At the r²SCAN level, V_O near the a-Y2O3/a-SiO2 interface (0.2 Å into the amorphous SiO2 from interface 1, at a site bonded to 2 Si + 1 Y) (remark: one site in one model; a metastable level in HSE06; the same calculation in HSE06 missed its lab check) shows a +1/0 trap level above the valence band edge of amorphous Y2O3 of 0.01 eV.